First-principles data

Within r²SCAN, an O atom (bonded to 3 In and 1 Zn; 3.47 Å from the defect) at interstitial H (charge -1; as a hydroxyl; nearest metals Zn at 2.4 Å, Zn at 2.6 Å, In at 2.8 Å, Zn at 3.2 Å and In at 3.3 Å) in low-density a-InGaZnO₄ model with ρ = 5.53 g·cm⁻³ (remark: such values missed their lab check; a learned potential made the glass; metals trap two of the electrons, and in HSE06 such forms are almost never as stable as charge +1) is found to have a quadrupole coupling C_Q of ¹⁷O of -1.82 MHz and a field-gradient asymmetry η of 0.70.